We ran r2SCAN+rVV10 with HSE06 band edges on a bilayer with germanium selenide on top of MoSi$_2$N$_4$ and found that its electron barrier from the bottom layer into the top layer is 0.467 eV.

When a bilayer with molybdenum diselenide on top of hafnium disulfide is calculated with r2SCAN+rVV10 with HSE06 band edges, the electron barrier from the bottom layer into the top layer is 1.02 eV.